Simulation summary

Compound  Space group  Theory  Remark  Mixing enthalpy with respect to P6̄2m Hf₃Pt₂NiAl₃ and P6̄2m Ti₃Pt₂NiAl₃ [meV/atom]
HfTi₂Pt₂NiAl₃  Amm2, no. 38  r2SCAN  doubtful: the cell and its end members may not have kept one structure  11.95
Hf₂TiPt₂NiAl₃  Amm2, no. 38  OFR2  doubtful: the cell and its end members may not have kept one structure  9.016